Calculated properties

PBE predicts that La2MgGe2 in P4/mbm has a magnetic moment per atom of 0.00 μ_B/atom.
r2SCAN predicts that Mn$_{3}$Co$_{3}$B$_{2}$C in No. 189 has a magnetic moment per atom of 1.42 μ_B/atom.